Within DFT-r2SCAN, AgPd5Se8 (space group F-43m) is found to have a crystallographic density D_x of 7.00 g/cc, an energy above the lowest-energy combination of other phases of 35 meV/atom, a cohesive energy of 3.41 eV per atom and a N(E_F) of 0.45 per eV per atom. Within Boltzmann equation in PET-OMat, on a structure that the potential relaxed and DFT didn't, Y3In (space group P6_3/mmc) (temperature: 300) is found to have a mean frequency-normalised phonon linewidth at 300 K from MLIP-based Boltzmann transport of 4.29 %, a coherence fraction κ_C/κ_L at 300 K (MLIP, BTE) of 12.87 %, a 4-phonon scattering normalised by total scattering for heat-transporting modes at 300 K (phonon Boltzmann equation, MLFF) of 9.8 % and a phonon mean free path at 50% cumulative lattice thermal conductivity at 300 K (BTE, machine-learning potential) of 5.0 nm.